{"compound": "GeBi2Te4", "space_group": "R-3m", "system": "Sb substituting for Te (3-fold site), 1 in 16", "method": "SevenNet-0 (machine-learned potential)", "remark": "doubtful: it includes the strain energy of another functional's geometry", "ΔE_sub [eV]": 0.72}
{"compound": "C4Cr3Nb(100)", "space_group": "C2/m", "system": "thickness t = 9.6 Å", "method": "GGA-PBE", "γ_surf [J/m^2]": 2.35}
{"compound": "fluorite CdF2", "space_group": "Fm-3m", "system": "(111) surface, 9.3 Å film", "method": "WC", "EA [eV]": 5.08, "experiment": "CdF2 (fluorite, Fm-3m): electron affinity = 4 eV (single crystal, photoemission yield)"}
{"compound": "KSnAs", "space_group": "P63mc", "system": "(10-10) surface, 7.1 Å film", "method": "GGA-PBEsol", "EA [eV]": 2.77}
{"compound": "Ge2SnTe3(010)", "space_group": "Cm", "system": "thickness t = 4.3 Å", "method": "HSE", "calculated smallest valence-to-conduction band gap at the same k-point [eV]": 1.094}
{"compound": "ordered In0.5Ga0.5Se", "space_group": "P-3m1", "system": "freestanding sheet, number of layers: 1", "method": "HSE06@PBE", "remark": "doubtful", "ionization potential [eV]": 6.31}
{"compound": "B3Ru2", "space_group": "P6_3/mmc", "method": "DFT-LDA", "density of states N(E) averaged over approximately EF ± 0.4 eV [states/eV per atom]": 0.213}
{"compound": "LuO6Y3", "space_group": "R3", "system": "neutral yttrium vacancy (site 3 of 3), relative to the pure elements, supercell of 30 atoms", "method": "GGA-PBE", "ΔEf [eV]": 13.00}